First-principles data

Formula	Symmetry	Theory	Result
Rb₂NaCeBr₆	P2₁/c, #14	r2SCAN+U shifted to the HSE06 gap	photon energy hν at the 1 per micron onset of direct absorption 6.25 eV; computed absorption threshold measured from the band-gap energy 1.42 eV; photon energy hν at the 10 per micron onset of direct absorption 6.43 eV; direct absorption coefficient at 589 nm 0.00 per μm; maximum theoretical PV efficiency for a 0.5-micrometer-thick absorber (direct absorption only) 0.0 %
silver trifluoride	P6₁22, #178	DFT (r2SCAN)	compression modulus 37 GPa
Ca₄Au₅Ge₂	P2/m, #10	DFT (r2SCAN)	interband contribution to ε2 at 0.5 eV 45; interband contribution to ε2 at 0.75 eV 29; interband contribution to ε2 at 1 eV 31; interband contribution to ε2 at 1.25 eV 24; interband contribution to ε2 at 1.5 eV 25; interband contribution to ε2 at 2 eV 12
Ti₃RhPtIn₃	P6̄, #174	DFT (r2SCAN)	density of states at the Fermi energy 0.47 per eV per atom
CuNiPtS₄	Imma, #74	hybrid DFT (HSE06)	computed spin-resolved band gap (one channel) 1.23 eV
CaScAu2Si2	P-6m2	DFT (r2SCAN)	interband contribution to ε2 at 0.5 eV 24; interband contribution to ε2 at 0.75 eV 26; interband contribution to ε2 at 1 eV 20; interband contribution to ε2 at 1.25 eV 16; interband contribution to ε2 at 1.5 eV 14; interband contribution to ε2 at 2 eV 13
Na₂SrHfS₄	P2/m, #10	DFT (r2SCAN)	density-of-states mass of conduction electrons 1.1 m₀; NC (300 K) 2.9e+19 per cm³; gap to the next-higher conduction band 1.49 eV; mh 0.81 m₀; DOS effective mass m*_DOS (holes) 1.5 m₀; hole effective density of states (Nv) at 300 K 4.4e+19 per cm³
Na2BaCd2Sn2	R-3m	DFT (r2SCAN)	enthalpy of formation -0.46 eV atom⁻¹